Simulation summary

crystal & system & method & distance between the magnesium solute and its closest copper neighbor [angstrom] & q_Bader of the Mg solute [e] & Voronoi volume V_V of solute Mg [Å3] \\
\hline
Mg solute at the Σ9(114)[11̄0] STGB in fcc Cu & optimal segregation site, A = 1.08 nm² per solute atom & DFT-r2SCAN & 2.61 & 1.59 & 13.6 \\